Simulation summary

crystal & space group & case & theory & average nearest-neighbor outward relaxation at the defect site [Å] & largest displacement of a host atom [Å] \\
\hline
Ga3La & P6_3/mmc & neutral vacant La site, 24-site supercell & DFT-r2SCAN & -0.136 & 0.262 \\